Compound  Space group  System  Functional  Remark  Result
tetragonal IrNi2Si6  I4/mmm, no. 139  4.5 GPa  PBE  -  calculated bandgap energy 0.00 eV
rhombohedral PbZn4Se5  R3m, no. 160  -  PBE  doubtful: it includes the strain energy of another functional's geometry  heat of formation -0.59 eV/atom